Computed values

AgAsF4 in Pmn21
functional: PBEsol
formation enthalpy: -1.6 eV atom⁻¹

Ba4BiO6 in No. 167
functional: r²SCAN+D3(BJ)-ATM
remark: doubtful: it includes the strain energy of another functional's geometry
formation enthalpy: -2.4 eV atom⁻¹

tantalum monophosphide in No. 187
functional: PET-OMat-S (machine-learned potential)
formation enthalpy: -0.9 eV atom⁻¹

VWMoMn in No. 215
functional: MACE-MPA-0 (machine-learned potential)
formation enthalpy: -0.1 eV atom⁻¹

Zr3Mn2Pd in No. 123
functional: HSE06
remark: doubtful: it includes the strain energy of another functional's geometry
formation enthalpy: 0.1 eV atom⁻¹

MgSnCSe in Amm2
functional: MACE-MPA-0 (machine-learned potential)
formation enthalpy: 0.0 eV atom⁻¹

Nb2MoRu in No. 123
functional: r²SCAN
formation enthalpy: -0.3 eV atom⁻¹

Ag3In5 in Cm
functional: PBEsol
formation enthalpy: 0.0 eV atom⁻¹